We ran r²SCAN on a (110)-oriented surface of chromium rhodium telluride (CrRh₂Te₄) (C2/m) (3.8 Å thick film) and found that its N(E) within ~0.2 eV of E_F is 0.515 states/eV per atom, its spin polarization around the Fermi energy is 16.68 % and its maximum site-projected spin moment is 3.763 μ_B.
We ran PBEsol on the (010) surface of W2NiB2 (Immm) (9.1 Å film) and found that its N(E) within ~0.2 eV of E_F is 0.358 states/eV per atom.